First-principles data

CaMnBr₄Cl₂ (C2, no. 5) | LDA+U (remark: doubtful: it includes the strain energy of another functional's geometry) | mixing energy relative to CaMnCl₆ and CaMnBr₆ in the C2 structure: -8.854 meV per atom